## SrMg4La [F-43m], Mn substituting for Mg, 1 in 16
r²SCAN results
electronic density of states near the Fermi level (within about 0.4 eV): 0.779 states/eV per atom
spin polarisation near the Fermi level: -4.53 %
total spin magnetic moment of the cell: 4.634 Bohr magnetons
maximum local spin moment: 4.638 Bohr magnetons

## YPd5Al2 [Fmmm], Ga substituting for Al, 1 of 8 replaced
r²SCAN results
remark: doubtful
electronic density of states near the Fermi level (within about 0.4 eV): 0.253 states/eV per atom